Calculated properties

reduced-density amorphous InGaZnO₄ (ρ = 4.75 g cm⁻³), In atom (with a share of the trapped electrons; neighbours O at 2.15, 2.25, 2.50 and 2.52 Å; nearest metal Zn at 2.70 Å; 2.47 Å from the defect) at an O vacancy holding one H (charge -1; as H on metal; the missing O was bonded to 1 In, 1 Ga and 1 Zn; nearest metals Zn at 1.6 Å, Ga at 2.0 Å, In at 2.5 Å, Ga at 3.2 Å and Zn at 3.7 Å) by LAK ΔSCF on r²SCAN geometries (remark: not checked against measurements; a learned potential made the glass; metals trap two of the electrons, and in HSE06 such forms are almost never as stable as charge +1; without the cell's charged background, about 0.2 eV higher per unit of positive charge) → core-level In 3d binding-energy shift (relative to its element's mean in the defect-free film) -0.44 eV